Computed values

According to DFT-PBEsol, H diffusion along the symmetric tilt grain boundary of hcp Ti with boundary plane (11-21) and tilt axis [1-100] (remark: the same calculation in r2SCAN missed its lab check) has an energy of the substitutional H above the most stable state of H there of 1.16 eV and an energy of the interstitial H above the most stable state of H there of 0.00 eV.

At the DFT (r2SCAN) level, hydrogen migration along a Σ5 [001](310) symmetric tilt grain boundary of bcc-W (remark: this method missed its lab check) shows an energy of the substitutional H above the most stable state of H there of 2.20 eV and an energy of the interstitial H above the most stable state of H there of 0.00 eV.

At the RPBE level, diffusion of hydrogen in bulk iridium (remark: the same calculation in r2SCAN missed its lab check) shows an energy of the substitutional H above the most stable state of H there of 0.70 eV and an energy of the interstitial H above the most stable state of H there of 0.00 eV.